{"compound": "clean Mo(110) surface", "system": "surface Mo atom (bonded to H and 10 Mo, and to Si of the adsorbate; level with the adsorbate-free surface's top heavy atom; one of 3 alike) beside intact adsorbed SiH4, surface coverage 0.89 nm⁻²", "method": "PBEsol ΔSCF on r2SCAN+rVV10 geometries", "remark": "its lab check passed, but had no case like this; partly dissociated, with a bond stretched by over 18%; at best metastable, as a reacted form is lower", "EB(Mo 3d5/2) (EF = 0, calibrated to one experimental line) [eV]": 227.65, "binding energy offset of the molybdenum 3d5/2 photoemission peak from the substrate's own peak [eV]": -0.25}